DFT results

Within transition-state theory on r2SCAN+rVV10, the reaction Al (second layer) + Ge (top layer) → Al (top layer) + Ge (second layer) (direct exchange between the top two layers; the two bonded atoms swap places directly, with no adatom or vacancy to help) on clean germanium-terminated silicon (001) surface, 2×1 (2.36 nm² simulation cell) (remark: not checked against measurements) is found to have a decadic logarithm of the kinetic constant in 1/s for an intermediate crossing the barrier at 400 °C of 4.8, a decadic logarithm of the kinetic constant in 1/s for an intermediate crossing the barrier at 600 °C of 6.9, a decadic logarithm of the kinetic constant in 1/s for an intermediate crossing the barrier at 800 °C of 8.2 and a decadic logarithm of the kinetic constant in 1/s for an intermediate crossing the barrier at 1000 °C of 9.0.
Within transition-state theory on rev-vdW-DF2//r2SCAN+rVV10, the etch step (*O)3SiCl + HCl(g) + H2O(g) → (*O)2SiCl2 + *OH + H2O(g) (HCl breaking the Si-O back bond, with H2O as the proton's relay) on amorphous SiO2 with 4.1 OH per nm² (at the Si that starts bonded to O at 1.60, O at 1.62, O at 1.64 and Cl at 2.04 Å, whose 1.64 Å bond breaks, 1.45 nm² cell) (remark: r2SCAN+rVV10 missed its lab check on barriers; one patch of a glass that a learned potential made; one site of one small amorphous model; the reference surface relaxed to a lower form; the surface is metastable, as it has a lower form) is found to have a log10(k/s⁻¹) for barrier crossing from the adsorbed state at 25 °C of -6.1, a log10(k/s⁻¹) for barrier crossing from the adsorbed state at 250 °C of 1.4 and a log10(k/s⁻¹) for barrier crossing from the adsorbed state at 600 °C of 5.4.
The reaction SiH2Cl2(g) → SiHCl2* + H* (dissociative adsorption; SiHCl2 goes to the Ge atom and H to the Si atom) at two bonded surface atoms (bare Si and bare Ge) on otherwise H-passivated Si(110) surface (1.25 nm² simulation cell) was studied in transition-state theory on rev-vdW-DF2//r2SCAN+rVV10 (remark: r2SCAN+rVV10 missed its lab check on barriers), where its log10(k/s⁻¹) from the adsorbed state at 800 °C equals 9.6 and its log10(k/s⁻¹) from the adsorbed state at 1000 °C equals 9.9.
Within transition-state theory on HSE06-D3(BJ)//r2SCAN+rVV10, the etch step *NH2 + *NH → *N + NH3(g) (NH3 forming from NH2 and a neighbouring NH; once the site has reacted with 3 HCl) on Si3N4(0001) (β phase, bare surface) (in-plane supercell area: 1.50 nm2) (remark: not checked against measurements; the initial surface may have a lower form; the products lie above the transition state; the surface is metastable, as it has a lower form) is found to have a lg(k/s⁻¹) for passage over the barrier at 25 °C of -3.4, a lg(k/s⁻¹) for passage over the barrier at 250 °C of 3.8 and a lg(k/s⁻¹) for passage over the barrier at 600 °C of 7.6.
The reaction AsH2C(CH3)3(g) → AsHC(CH3)3* + H* (dissociative adsorption) at two neighbouring rebonded atoms at a step's foot (bare Si and bare Si) on clean Si(001)-2×1 with rebonded SB steps (4.73 nm² cell) was studied in transition-state theory on HSE06-D3(BJ)//r2SCAN+rVV10 (remark: r2SCAN+rVV10 missed its lab check on barriers; other bonds change too; the steps were kept buckled, though a level form with spins is lower in some methods), where its log10(k/s⁻¹) from the adsorbed state at 400 °C equals 11.0, its log10(k/s⁻¹) from the adsorbed state at 600 °C equals 11.4, its log10(k/s⁻¹) from the adsorbed state at 800 °C equals 11.6 and its log10(k/s⁻¹) from the adsorbed state at 1000 °C equals 11.8.
The reaction Ge2H6(g) + H* → GeH3* + GeH4(g) (exchange with a surface group; the molecule's Ge atom gives one of its own H atoms to the leaving group, and takes the surface's) at a surface Si atom on H-covered Si(001)-2×1, with one C atom just under the site (2.36 nm² cell) was studied in transition-state theory on ωB97M-V//r2SCAN+rVV10 with a CCSD(T) cluster correction (remark: not checked against measurements), where its log10(k/s⁻¹) from the adsorbed state at 800 °C equals 5.6 and its log10(k/s⁻¹) from the adsorbed state at 1000 °C equals 6.9.
The reaction TaCl5 → TaCl4* + Cl* (dissociative adsorption) on bare Ir(111) (1.02 nm² cell) was studied in transition-state theory on r2SCAN+rVV10 (remark: this method missed its lab check on barriers), where its log10(k/s⁻¹) from the adsorbed state at 100 °C equals 9.9, its log10(k/s⁻¹) from the adsorbed state at 200 °C equals 10.5, its log10(k/s⁻¹) from the adsorbed state at 300 °C equals 11.0 and its log10(k/s⁻¹) from the adsorbed state at 400 °C equals 11.3.
The etch step *ReF + *F → ReF2(g) (the Re is an adatom, and takes F from the terrace) on Re(0001) whose terrace holds 3.8 F atoms per nm² (in-plane supercell area: 1.05 nm2) was studied in transition-state theory on r2SCAN+rVV10 (remark: not checked against measurements; the products lie above the transition state), where its lg(k/s⁻¹) for passage over the barrier at 25 °C equals 1.6, its lg(k/s⁻¹) for passage over the barrier at 250 °C equals 6.5 and its lg(k/s⁻¹) for passage over the barrier at 600 °C equals 9.1.
Within transition-state theory on HSE06-D3(BJ)//r2SCAN+rVV10, the reaction Ga(C2H5)3(g) → Ga(C2H5)2* + C2H5* (dissociative adsorption) at the two atoms of one dimer (bare As and bare As) on clean GaAs(001) with the β2(2×4) reconstruction (top-layer dimer, 2.55 nm² cell) (remark: r2SCAN+rVV10 missed its lab check on barriers) is found to have a log10(k/s⁻¹) from the adsorbed state at 400 °C of 3.4, a log10(k/s⁻¹) from the adsorbed state at 550 °C of 5.1 and a log10(k/s⁻¹) from the adsorbed state at 700 °C of 6.2.
Within transition-state theory on ωB97M-V//r2SCAN+rVV10, the ligand transfer F* + Hhfac → hfac* + HF, which hands hfac to a top Hf atom (originally bonded to 6 F) on (-111) HfF4 (in-plane supercell area: 1.78 nm2) (remark: r2SCAN+rVV10 missed its lab check on barriers) is found to have a log10(k/s⁻¹) from the adsorbed state at 150 °C of 4.0, a log10(k/s⁻¹) from the adsorbed state at 250 °C of 5.6 and a log10(k/s⁻¹) from the adsorbed state at 350 °C of 6.7.
The reaction O-H* + GaEt3 → O-GaEt2* + C2H6 (first ligand exchange) on (0001)-oriented α-Al2O3 with a hydroxylated surface, 15.3 bridge-bonded OH per nm² (1.37 nm² simulation cell) was studied in transition-state theory on ωB97M-V//r2SCAN+rVV10 (remark: r2SCAN+rVV10 missed its lab check on barriers; a higher saddle may lie on the way; a lower path may exist), where its log10(k/s⁻¹) from the adsorbed state at 100 °C equals -4.4, its log10(k/s⁻¹) from the adsorbed state at 200 °C equals -0.6, its log10(k/s⁻¹) from the adsorbed state at 300 °C equals 1.8 and its log10(k/s⁻¹) from the adsorbed state at 400 °C equals 3.6.
The reaction BH3(g) → BH2* + H* (dissociative adsorption; BH2 goes to the As atom and H to the Si atom) at the two atoms of one dimer (bare Si and bare As) on unpassivated, adsorbate-free Si(001) surface, 2×1 (2.36 nm² simulation cell) was studied in transition-state theory on rev-vdW-DF2//r2SCAN+rVV10 (remark: r2SCAN+rVV10 missed its lab check on barriers; a barrierless path may exist; a higher saddle may lie on the way; the adsorbed state is at another site; the saddle may be that of another motion), where its log10(k/s⁻¹) from the adsorbed state at 400 °C equals 5.3, its log10(k/s⁻¹) from the adsorbed state at 600 °C equals 7.1, its log10(k/s⁻¹) from the adsorbed state at 800 °C equals 8.3 and its log10(k/s⁻¹) from the adsorbed state at 1000 °C equals 9.0.